Relaxed structures from a DFT study of these cases, among others:
- the reaction HCl(g) → HCl(surface, split or whole) on hydroxylated bixbyite In2O3(111), with 3.4 bridging OH per nm², after adsorbing 0.6 HCl per nm²
- the removal of one surface atom as H2O(g) on hydroxylated bixbyite In2O3(111), with 3.4 bridging OH per nm², after adsorbing 0.6 HCl per nm²
- the reaction HCl(g) → HCl(surface, split or whole) on hydroxylated bixbyite In2O3(111), with 3.4 bridging OH per nm², after adsorbing 1.1 HCl per nm²
- the removal of one surface atom as H2O(g) on hydroxylated bixbyite In2O3(111), with 3.4 bridging OH per nm², after adsorbing 1.1 HCl per nm²
- the reaction HCl(g) → HCl(surface, split or whole) on hydroxylated bixbyite In2O3(111), with 3.4 bridging OH per nm², after adsorbing 2.3 HCl per nm²
- the removal of one surface atom as InCl3(g) on hydroxylated bixbyite In2O3(111), with 3.4 bridging OH per nm², after adsorbing 2.3 HCl per nm²
- the removal of one surface atom as H2O(g) on hydroxylated bixbyite In2O3(111), with 3.4 bridging OH per nm², after adsorbing 2.3 HCl per nm²
- the reaction HCl(g) → HCl(surface, split or whole) on hydroxylated bixbyite In2O3(111), with 3.4 bridging OH per nm², after adsorbing 3.4 HCl per nm²

They can include metastable forms and reference structures, such as a clean host or a free molecule. Learned potentials proposed many of the starting structures, and made any amorphous part.

The surface at one coverage (Cl8H20In48O78), relaxed in r2SCAN+rVV10 with the first 49 atoms held:
154
Lattice="14.3236 0 0 -7.1618 12.4046 0 0 0 30" pbc="T T F"
H 4.276 0.312 2.001
H 11.913 3.546 2
H 5.291 8.563 2
H 0.086 6.326 2.257
H -1.729 9.163 2.256
H 1.632 9.319 2.257
O 4.125 0.157 2.938
O 12.12 3.493 2.937
O 5.232 8.755 2.94
O -0.043 6.332 3.211
O 1.694 9.202 3.21
O -1.659 9.272 3.21
O 3.449 5.996 3.622
O -3.697 6.417 3.621
O 0.241 12.394 3.621
O 8.838 3.029 3.812
O 5.363 3.233 3.812
O 7.277 6.14 3.812
O 10.528 0.131 3.859
O 2.008 3.218 3.858
O 8.942 9.053 3.859
In -1.904 5.331 4.169
In 3.492 8.091 4.17
In -1.595 11.385 4.169
In 3.666 1.933 4.328
In 7.031 1.986 4.265
In 10.812 2.209 4.328
In 9.084 5.096 4.264
In 5.364 5.319 4.264
In 7 8.26 4.328
In -0.003 8.269 4.389
In 1.7 5.216 4.525
In -3.497 8.32 4.525
In 1.79 11.269 4.525
In 0.347 2.245 4.673
In -5.394 10.978 4.673
In 5.04 11.583 4.672
O 1.87 0.644 4.817
O 12.826 1.298 4.816
O 6.782 10.46 4.818
O -0.257 4.351 5.133
O 3.517 10.007 5.134
O -3.268 10.448 5.133
O 5.279 0.783 5.196
O 11.002 4.181 5.196
O 5.197 7.437 5.195
O -1.653 7.294 5.305
O 1.667 7.327 5.305
O -0.021 10.185 5.306
O 7.276 2.274 6.361
O 5.48 4.946 6.368
O 8.705 5.192 6.365
O 10.504 1.826 6.53
O 7.481 8.174 6.545
O 3.509 2.398 6.55
O 1.974 4.905 6.697
O -3.907 8.251 6.694
O 1.924 11.66 6.702
O 0.292 2.032 6.819
O -5.549 11.138 6.822
O 5.253 11.634 6.821
In 2.067 0.882 7.104
In 12.524 1.346 7.102
In 6.89 10.171 7.107
In 5.405 1.353 7.202
In 10.453 4.008 7.205
In 5.632 7.053 7.205
In -0.014 4.191 7.272
In -3.53 10.316 7.27
In 3.535 10.302 7.28
In 7.171 4.139 7.442
In 1.777 6.953 7.465
In -2.047 7.376 7.478
In 0.245 10.475 7.467
In 8.745 1.176 7.554
In 3.808 4.25 7.553
In 8.939 6.987 7.571
O -0.282 6.271 7.81
O 1.871 9.027 7.815
O -1.595 9.506 7.815
O -1.945 3.384 7.882
O 5.192 9.023 7.895
O -3.25 12.397 7.881
O 6.88 0.138 8.127
O 10.789 5.898 8.103
O 3.833 6.386 8.126
O 8.866 3.177 8.438
O 5.527 3.113 8.512
O 7.076 6.07 8.491
O 12.59 0.94 9.21
O 1.687 1.028 9.211
O 7.205 10.434 9.212
O 0.35 3.954 9.34
O -3.897 10.146 9.345
O 3.557 10.717 9.36
O 3.29 4.161 9.743
O 1.591 6.961 9.701
O -1.949 7.526 9.734
O 9.129 7.522 9.716
O 0.327 10.32 9.693
O 9.082 0.807 9.768
In -1.507 3.02 9.986
In 5.301 9.571 9.999
In -3.78 12.206 9.985
In -0.251 6.093 10.114
In 1.996 9.163 10.125
In -1.785 9.564 10.11
In 7.158 12.402 10.069
In -3.53 6.141 10.295
In 3.52 6.27 10.258
In -0.005 12.343 10.264
In 10.934 0.067 10.481
In 1.738 2.897 10.467
In 8.803 9.451 10.464
In 8.982 2.856 10.581
In 5.07 3.287 10.578
O 9.104 4.897 10.612
In 7.557 6.293 10.574
O -1.875 4.925 10.67
O 3.823 8.296 10.707
O -1.925 11.592 10.677
O 6.838 2.097 10.861
O 5.549 5.462 10.853
O 3.512 1.695 11.08
O 11.128 2.194 11.091
O 6.882 8.49 11.067
O -0.03 1.859 11.234
O 5.558 11.436 11.236
O -5.528 11.502 11.228
H 6.894 2.036 11.839
H 5.491 5.495 11.831
H 3.711 1.663 12.034
H 11.049 2.394 12.042
Cl 0.076 8.316 11.952
H 6.748 8.312 12.016
H -0.085 1.564 12.184
H 5.849 11.537 12.184
H -5.766 11.697 12.178
Cl 1.105 4.595 12.256
Cl -3.644 9.257 12.25
Cl 2.626 11.046 12.267
O 3.496 6.338 12.533
O 10.669 6.284 12.536
O -0.096 12.252 12.536
H 3.311 7.27 12.718
H -0.792 11.603 12.711
H 9.795 5.958 12.823
H -3.613 7.211 12.838
H 2.771 5.8 12.904
H 0.735 11.929 12.93
Cl 8.923 2.502 13.024
Cl 4.933 3.379 13.032
Cl 7.534 6.414 13.062
Cl -7.146 12.389 13.538
